compound; space group; method; calculated density [g/cm^3]; signed distance to the hull of all other phases (positive above) [meV per atom]; cohesive energy per atom [eV/atom]
PbCdI4; P21/c; r2SCAN+rVV10; 5.48; 36; 2.39